HSE06 on r2SCAN geometries gives the I1-type BSF on (0001) in O1 Zn1 in P6₃mc (n = 10×10²⁰ cm⁻³) (remark: not checked against measurements; the cell has little or no gap) a fault energy of 36.7 mJ/m².